{"compound": "Ga3B3AsSb5", "space_group": "Cm, No. 8", "method": "LDA", "average distance from B to its 4 nearest neighbors [angstrom]": 2.318}
{"compound": "InGaSe3", "space_group": "R32", "system": "Zn substituting for Ga, 1 in 6", "method": "PBEsol", "density of states within about 0.4 eV of the Fermi energy [states/eV per atom]": 0.445}
{"compound": "ScLiTe4(001)", "space_group": "P21/c, No. 14", "system": "10.4 Å film", "method": "PBE", "ionization potential [eV]": 4.87}
{"compound": "GaBAl2N4", "space_group": "Pm, No. 6", "method": "PBEsol", "CBM effective mass [m₀]": 0.34}
{"compound": "HfMoN2", "space_group": "P-6m2", "system": "(11-20) surface, 5.4 Å film", "method": "PBE", "workfunction [eV]": 3.41}
{"compound": "VS2", "space_group": "P-3m1, No. 164", "system": "two-dimensional structure, 1 layer", "method": "PW91", "remark": "doubtful: it includes the strain energy of another functional's geometry", "E_f [eV atom⁻¹]": -0.96}
{"compound": "Ni3In2Bi2", "space_group": "C2/m", "system": "(001) surface, 10.2 Å film", "method": "r2SCAN", "workfunction [eV]": 3.87}
{"compound": "GaNi2Sb(100)", "space_group": "Pmn21, No. 31", "system": "7.3 Å film", "method": "PBE", "remark": "doubtful: it includes the strain energy of another functional's geometry", "γ_surf [J m⁻²]": 1.06}